Formula	Case	Functional	Remark	E$_f$,eff (300 °C, stoichiometric bulk reference) [eV]
W adatom on the Si-terminated (112) surface of C11b WSi$_2$	top atoms shifted to the lowest form found in the cut's own cell	r2SCAN	not checked against measurements; its lowest form is W on Si's site plus Si adatom; may depend on the cell's size; uses lower magnetic states in which it wasn't relaxed; this form of the face wouldn't be stable in equilibrium; may not be converged with the cell's size	2.59